DFT results

- vapour-phase ligand metathesis PtH(CH₃)(1,5-C8H12) + AlH₃ → PtH₂(1,5-C8H12) + AlH₂(CH₃), cod: 1,5-cyclooctadiene: ωB97M-V//ωB97X-D3(BJ) Eckart tunneling factor at the highest transition state (100 °C) 1, Eckart tunneling factor at the highest transition state (200 °C) 1, Eckart tunneling factor at the highest transition state (300 °C) 1, Eckart tunneling factor at the highest transition state (400 °C) 1
- gas-phase abstraction Ru(C6H6)(chd) + Br → Ru(cyclo[CH2CHCHCHCHCH])(C6H6) + HBr, chd: 1,3-cyclohexadiene: ωB97M-V//ωB97X-D3(BJ) Eckart tunneling factor at the highest transition state (100 °C) 1, Eckart tunneling factor at the highest transition state (200 °C) 1, Eckart tunneling factor at the highest transition state (300 °C) 1, Eckart tunneling factor at the highest transition state (400 °C) 1
- gas-phase oxygen transfer WCp2 + N2O → WOCp2 + N2: ωB97M-V//ωB97X-D3(BJ) (remark: spin-contaminated) Eckart tunneling factor at the highest transition state (100 °C, singlet path) 1, Eckart tunneling factor at the highest transition state (200 °C, singlet path) 1, Eckart tunneling factor at the highest transition state (300 °C, singlet path) 1, Eckart tunneling factor at the highest transition state (400 °C, singlet path) 1
- gas-phase addition of SiH₄ to Ta((CH₃)₃CN)(N(CH₃)₂)3 to give Ta((CH₃)₃CNH)(N(CH₃)₂)3(SiH₃) (with SiH₄ as the second reactant): ωB97M-V//ωB97X-D3(BJ) Eckart tunneling factor at the highest transition state (100 °C) 6.5, Eckart tunneling factor at the highest transition state (200 °C) 2.8, Eckart tunneling factor at the highest transition state (300 °C) 1.9, Eckart tunneling factor at the highest transition state (400 °C) 1.6
- oxidative addition MoCl₄(g) + Cl₂(g) → MoCl₆(g): ωB97M-V//ωB97X-D3(BJ) Eckart tunneling factor at the highest transition state (100 °C, triplet path) 1.5, Eckart tunneling factor at the highest transition state (200 °C, triplet path) 1.3, Eckart tunneling factor at the highest transition state (300 °C, triplet path) 1.2, Eckart tunneling factor at the highest transition state (400 °C, triplet path) 1.1
- the gas-phase protolysis GeH4 + CH3SH → GeH3SCH3 + H2: ωB97M-V//ωB97X-D3(BJ) Eckart tunneling factor at the highest transition state (100 °C) 17, Eckart tunneling factor at the highest transition state (200 °C) 3.9, Eckart tunneling factor at the highest transition state (300 °C) 2.3, Eckart tunneling factor at the highest transition state (400 °C) 1.8
- vapor-phase conversion of MoF₅ to Mo(N(CH₃)₂)F₄ by ligand exchange with SiH₃N(CH₃)₂ (byproduct SiH₃F): ωB97M-V//ωB97X-D3(BJ) (ωB97X-V for some structures) Eckart tunneling factor at the highest transition state (100 °C) 1, Eckart tunneling factor at the highest transition state (200 °C) 1, Eckart tunneling factor at the highest transition state (300 °C) 1, Eckart tunneling factor at the highest transition state (400 °C) 1
- homogeneous gas-phase protolytic reaction between TiCl₄ and CH₃CH₂OH producing Ti(CH₃CH₂O)Cl₃ and HCl: ωB97M-V//ωB97X-D3(BJ) Eckart tunneling factor at the highest transition state (100 °C) 1.6, Eckart tunneling factor at the highest transition state (200 °C) 1.4, Eckart tunneling factor at the highest transition state (300 °C) 1.2, Eckart tunneling factor at the highest transition state (400 °C) 1.2